AlInO3 (space group R3c), +1% biaxial strain in the (0001) plane | PET-OMat-S (machine-learned potential) | strain-induced change in total energy: 2.766 meV per atom | average in-plane stress (tensile positive): 4.130 GPa
Mn2CuAuIn8 (space group P422), +2% uniaxial strain along [110] | PET-OMat-S (machine-learned potential) | strain-induced change in total energy: 1.744 meV per atom | longitudinal stress in uniaxial tension (+) or compression (−): 1.361 GPa
GeSi2 (space group Cm), -2% uniaxial strain along [100] | GFN1-xTB (tight binding) | strain-induced change in total energy: 2.928 meV per atom | longitudinal stress in uniaxial tension (+) or compression (−): -2.070 GPa
CsO (space group Immm), -1% biaxial strain in the (100) plane | PET-MAD-S 1.6 (machine-learned potential) | strain-induced change in total energy: 0.961 meV per atom | average in-plane stress (tensile positive): -0.544 GPa
ordered Cd0.2Zn0.8S (space group R3m), -1.2% biaxial strain in the (0001) plane | PBEsol | strain-induced change in total energy: 2.851 meV per atom | average in-plane stress (tensile positive): -1.713 GPa
In2Sb2Se3Te3 (space group Imm2), -3% uniaxial strain along [001], other dimensions held | PBEsol | strain-induced change in total energy: 6.416 meV per atom | longitudinal stress in uniaxial tension (+) or compression (−): -2.603 GPa
CoFe2V (space group P4/mmm), +1.5% uniaxial strain along [100] | MACE-MPA-0 (machine-learned potential) | strain-induced change in total energy: 0.934 meV per atom | longitudinal stress in uniaxial tension (+) or compression (−): 1.665 GPa
CaP2Zn2 (space group P-3m1), -1% uniaxial strain along [0001] | PBEsol+D3(BJ) | strain-induced change in total energy: 0.791 meV per atom | longitudinal stress in uniaxial tension (+) or compression (−): -1.249 GPa
Co3Fe4Ni (space group Im-3m), -4.5% uniaxial strain along [001], other dimensions held | EAM (force field) | strain-induced change in total energy: 14.91 meV per atom | longitudinal stress in uniaxial tension (+) or compression (−): -9.552 GPa
alpha-N4Si3 (space group P31c), -2.25% biaxial strain in the (0001) plane, other dimensions held | PBE (remark: doubtful) | strain-induced change in total energy: 19.07 meV per atom
Co3Li4MnO8 (space group R-3m), -3% biaxial strain in the (0001) plane, other dimensions held | PET-OMat-S (machine-learned potential) | strain-induced change in total energy: 18.85 meV per atom | average in-plane stress (tensile positive): -12.77 GPa
ordered In0.5Ga0.5P (space group P3m1), -1.6% biaxial strain in the (0001) plane | PBE | strain-induced change in total energy: 5.881 meV per atom | average in-plane stress (tensile positive): -2.486 GPa
Hf8O13 (space group R-3), +1.6% biaxial strain in the (10-10) plane, other dimensions held | PET-MAD-S 1.6+D3(BJ) (machine-learned potential) | strain-induced change in total energy: 8.404 meV per atom | average in-plane stress (tensile positive): 5.791 GPa
Ge3Si3N8 (space group C2), -4.5% uniaxial strain along [001] | PBEsol | strain-induced change in total energy: 13.14 meV per atom | longitudinal stress in uniaxial tension (+) or compression (−): -8.543 GPa
KLiTe (space group P4/nmm), +2% biaxial strain in the (001) plane | SevenNet-l3i5 (machine-learned potential) | strain-induced change in total energy: 2.331 meV per atom | average in-plane stress (tensile positive): 0.598 GPa
AgAl3 (space group C2/m), -0.8% biaxial strain in the (001) plane | EAM (force field) | strain-induced change in total energy: 0.949 meV per atom | average in-plane stress (tensile positive): -1.175 GPa
ordered Sn0.75Si0.25 (space group P3m1), -1.5% uniaxial strain along [0001] | GFN1-xTB (tight binding) | strain-induced change in total energy: 1.557 meV per atom | longitudinal stress in uniaxial tension (+) or compression (−): -0.994 GPa
InNaSe2 (space group R-3m), +2.4% uniaxial strain along [1-100], other dimensions held | PBEsol | strain-induced change in total energy: 3.353 meV per atom | longitudinal stress in uniaxial tension (+) or compression (−): 1.940 GPa
WTiCN (space group P-3m1), -0.75% biaxial strain in the (0001) plane | PBE (remark: doubtful: it includes the strain energy of another functional's geometry) | strain-induced change in total energy: 6.920 meV per atom
NaHF2 (space group R-3m), -3.6% uniaxial strain along [0001] | MACE-MPA-0 (machine-learned potential) | strain-induced change in total energy: 3.905 meV per atom | longitudinal stress in uniaxial tension (+) or compression (−): -2.545 GPa
Zn5S3Se2 (space group R3m), +3% biaxial strain in the (10-10) plane, other dimensions held | MACE-MPA-0 (machine-learned potential) | strain-induced change in total energy: 16.73 meV per atom | average in-plane stress (tensile positive): 3.853 GPa
Cd2HgSTe2 (space group Imm2), -0.8% uniaxial strain along [001] | PBEsol | strain-induced change in total energy: 0.168 meV per atom | longitudinal stress in uniaxial tension (+) or compression (−): -0.183 GPa
MgO6Zn5 (space group P3m1), +1.6% biaxial strain in the (10-10) plane | PBE | strain-induced change in total energy: 3.396 meV per atom | average in-plane stress (tensile positive): 2.881 GPa
WMoO6 (space group Amm2), +2% biaxial strain in the (001) plane | r2SCAN | strain-induced change in total energy: 9.962 meV per atom | average in-plane stress (tensile positive): 5.655 GPa